{"compound": "ordered Hf0.25Zr0.75S2", "space_group": "P2/m", "method": "HSE03", "theoretical E_g [eV]": 1.49}
{"compound": "NiAgCu2Al6", "space_group": "P3m1", "system": "(11-20) surface, 8.3 Å film", "method": "r2SCAN+rVV10", "theoretical E_g [eV]": 0.00}
{"compound": "Pb2SrTe3", "space_group": "P-3m1", "system": "(10-10) slab, film 11.9 angstroms in thickness", "method": "LDA", "theoretical E_g [eV]": 0.64}
{"compound": "MoTa7", "space_group": "I4/mmm", "system": "(100) slab, film 9.2 angstroms in thickness", "method": "r²SCAN", "theoretical E_g [eV]": 0.00}
{"compound": "Al5Ni4Co", "space_group": "C2/m", "method": "HSE", "theoretical E_g [eV]": 0.00}
{"compound": "Bi2PdY6", "space_group": "P-62m", "method": "HSE", "theoretical E_g [eV]": 0.00}
{"compound": "Bi4SnCd3Cu4", "space_group": "P-43m", "method": "HSE12", "theoretical E_g [eV]": 0.00}
{"compound": "Zn2CdS3", "space_group": "R3m", "system": "(11-20) slab, film 5.8 angstroms in thickness", "method": "r²SCAN", "theoretical E_g [eV]": 2.77}
{"compound": "CuPtCo", "space_group": "I4mm", "method": "HSE", "theoretical E_g [eV]": 0.00}
{"compound": "Co3Cu", "space_group": "R-3m", "method": "PBEsol+DMFT", "theoretical E_g [eV]": 0.00}
{"compound": "K3Cl2I", "space_group": "P-3m1", "method": "r2SCAN+D3(BJ)", "theoretical E_g [eV]": 4.33}
{"compound": "Cs3SO4F", "space_group": "P-43m", "method": "DD-PBE0", "theoretical E_g [eV]": 8.54}